[rev-vdW-DF2] (110)-oriented Si with H surface termination, band of the Si-H stretch of SiH bonded to three Si (2 modes per cell) at the reacting site before the step H* + H* → H2(g) (at two bonded surface atoms (Si-H and Si-H)), 1.3 nm² cell: mean bond distance of the stretching bonds = 1.508 Å